r²SCAN gives intermetallic CoRuIr (No. 44) an absolute local spin moment on Co including SOC of 1.64 μB, an absolute local spin moment on Ru including SOC of 0.12 μB and a spin contribution to the total magnetic moment with SOC of 1.39 μB per formula unit.
r²SCAN gives intermetallic Rh5Zn (No. 123) an Im ε_inter at ħω = 3 eV of 17 and an Im ε_inter at ħω = 5 eV of 4.7.
r²SCAN predicts that HfMnNi6 (P4/mmm) has a nearest-neighbour Mn–Ni distance of 2.51 Å, a dNN(Ni–Ni) of 2.51 Å and a nearest-neighbour Hf–Ni distance of 2.57 Å.
r2SCAN+rVV10 shifted to the HSE06 gap gives Cs2CaMgAs2 (cesium calcium magnesium arsenide) (No. 72) a na(589 nm) of 2.79, a nb(589 nm) of 2.72 and a refractive index at 589 nm for light polarized along c of 2.80.
r²SCAN gives Hf2N2O (No. 5) a cell volume per atom of 12.6 Å³/atom.
r²SCAN predicts that K3Cm(AsO4)2 (No. 11) has an enthalpy of formation of -2.17 eV/atom.
r2SCAN+rVV10 gives RbAlSe2 (Fddd) a nearest-neighbour Al–Se distance of 2.38 Å and a nearest-neighbour Rb–Se distance of 3.62 Å.
r²SCAN gives Y3Al4Si2 (yttrium aluminum silicide) (No. 189) a maximum ρλ over the transport axes of 39.1 ×10⁻¹⁶ Ω m².